Computed values

We ran PBE0-D3(BJ) on gaseous BMe2(acac) (acac: acetylacetonato) and found that its shortest B-C bond length (center to ligand) is 1.590 Å, its longest center-to-ligand B-C distance is 1.600 Å, its d_B-O (central atom-ligand bond) is 1.551 Å, its central B atomic charge from intrinsic atomic orbitals is 0.42 e and its Bader partial charge on the B centre is 2.12 e.